First-principles data

## half-Heusler IrMnSb, double counting: fixed, kelvin: 600
r²SCAN+DMFT at 600 K with a fixed double counting results
minimum of the magnetic-ion character at the VBM and at the CBM (DMFT, 0 if gapless or if the gap is set by a wide band): 0.00 %

## CoNd2O4 (I4/mmm)
hybrid DFT (HSE06) results
ρ_calc: 7.06 g/cc
energy relative to competing phases: 53 meV per atom

## Cd3MgTe4 (I-42m), H at an interstitial site
DFT (r2SCAN) results
remark: may include the filling of a band
H–host binding energy for a single guest atom: -1.96 eV

## Zr24GeO47 (P1)
DFT (r2SCAN) results
magnetic moment per atom: 0.00 μ_B/atom